At the r2SCAN+SOC level, SrWS4 [I41/a] shows a formation energy of -1.17 eV/atom.
At the r²SCAN level, WAlSe4 [Cmmm] shows a formation energy of -0.38 eV/atom.
At the r2SCAN+rVV10 level, Rb2ZrClI3Br2 [Cm] (remark: doubtful: it includes the strain energy of another functional's geometry) shows a formation energy of -1.90 eV/atom.
At the GGA-PBEsol level, YPt3P [P4mm] shows a formation energy of -1.05 eV/atom.